Ca3NbO6 [P2_1], start: HSE06
functional: spin-polarised G0W0@HSE06 (with r2SCAN+U's spin-orbit coupling added)
CBM spin splitting (G0W0+SOC, HSE06 starting point): 3.42 eV
energy of the lowest unoccupied d state above the CBM (G0W0 on HSE06, with SOC): 3.39 eV

MnF6 [P-1]
functional: spin-polarised G0W0@HSE06 (with PBEsol+U's spin-orbit coupling added)
CBM spin splitting (G0W0+SOC, HSE06 starting point): 1.49 eV
HSE06+G0W0 band gap with spin-orbit coupling: 3.79 eV
energy of the lowest unoccupied d state above the CBM (G0W0 on HSE06, with SOC): 0.00 eV

Li4NbO5 [P-1], start: HSE06
functional: spin-polarised G0W0@HSE06 (with r2SCAN+U's spin-orbit coupling added)
CBM spin splitting (G0W0+SOC, HSE06 starting point): 0.00 eV
energy of the lowest unoccupied d state above the CBM (G0W0 on HSE06, with SOC): 3.63 eV

B2FeO6V [P2/c]
functional: spin-polarised G0W0@HSE06 (with PBEsol+U's spin-orbit coupling added)
CBM spin splitting (G0W0+SOC, HSE06 starting point): 0.00 eV
HSE06+G0W0 band gap with spin-orbit coupling: 3.30 eV
energy of the lowest unoccupied d state above the CBM (G0W0 on HSE06, with SOC): 0.00 eV

Ge2O6SrV [C2]
functional: spin-polarised G0W0@HSE06 (with r2SCAN+U's spin-orbit coupling added)
CBM spin splitting (G0W0+SOC, HSE06 starting point): 0.59 eV
HSE06+G0W0 band gap with spin-orbit coupling: 3.27 eV
energy of the lowest unoccupied d state above the CBM (G0W0 on HSE06, with SOC): 0.00 eV

NbO6V2 [P1]
functional: spin-polarised G0W0@HSE06 (with PBEsol+U's spin-orbit coupling added)
CBM spin splitting (G0W0+SOC, HSE06 starting point): 0.00 eV
HSE06+G0W0 band gap with spin-orbit coupling: 2.60 eV
energy of the lowest unoccupied d state above the CBM (G0W0 on HSE06, with SOC): 0.00 eV

MgNi2O4 [I4_1/amd]
functional: spin-polarised G0W0@HSE06 (with r2SCAN+U's spin-orbit coupling added)
CBM spin splitting (G0W0+SOC, HSE06 starting point): 0.61 eV
HSE06+G0W0 band gap with spin-orbit coupling: 2.21 eV
energy of the lowest unoccupied d state above the CBM (G0W0 on HSE06, with SOC): 0.00 eV

V5S8 [C2/m]
functional: spin-polarised G0W0@HSE06 (with r2SCAN+U's spin-orbit coupling added)
CBM spin splitting (G0W0+SOC, HSE06 starting point): 0.00 eV
HSE06+G0W0 band gap with spin-orbit coupling: 0.95 eV
energy of the lowest unoccupied d state above the CBM (G0W0 on HSE06, with SOC): 0.00 eV

MoO3Y [Pnma]
functional: spin-polarised G0W0@HSE06 (with r2SCAN+U's spin-orbit coupling added)
CBM spin splitting (G0W0+SOC, HSE06 starting point): 0.00 eV
HSE06+G0W0 band gap with spin-orbit coupling: 3.19 eV
energy of the lowest unoccupied d state above the CBM (G0W0 on HSE06, with SOC): 0.00 eV